| Compound | System | Theory | Remark | Result |
|---|---|---|---|---|
| amorphous gallium-zinc oxide (1:1 Ga:Zn) | metal with a share of the trapped electrons at an O vacancy holding one H (charge -1; with two electrons trapped on metals) | r2SCAN ΔSCF | not checked against measurements; a learned potential made the glass; some sites include a lasting rearrangement of the glass | scatter (1σ) of the core-level Ga 2p binding-energy shift (over 29 sites where that is Ga) 0.27 eV |
| a-InGaZnO (In:Ga:Zn = 2:1:3) | nearest metal to an H on metal at an O vacancy holding one H (charge +1) | LAK ΔSCF on r2SCAN geometries | not checked against measurements; a learned potential made the glass | scatter (1σ) of the core-level Ga 2p binding-energy shift (over 4 sites where that is Ga) 0.11 eV |
| a-InGaZnO (In:Ga:Zn = 3:1:2) | metal with a share of the trapped electrons at interstitial H (charge -1; with two electrons trapped on metals) | r2SCAN ΔSCF | not checked against measurements; a learned potential made the glass; most sites may ionize in a larger cell; some sites include a lasting rearrangement of the glass; most sites are probably less stable than at charge +1 | scatter (1σ) of the core-level Ga 2p binding-energy shift (over 7 sites where that is Ga) 0.27 eV |
| amorphous In-Ga-Zn oxide (In:Ga:Zn = 4:2:3) | metal with a share of the trapped electrons at an O vacancy holding one H (charge -1; with two electrons trapped on metals) | HSE06 ΔSCF on r2SCAN geometries | not checked against measurements; a learned potential made the glass; most sites may ionize in a larger cell; some sites include a lasting rearrangement of the glass; most sites are probably less stable than at charge +1 | scatter (1σ) of the core-level Ga 2p binding-energy shift (over 5 sites where that is Ga) 0.18 eV; scatter (1σ) of the core-level In 3d binding-energy shift (over 27 sites where that is In) 0.31 eV |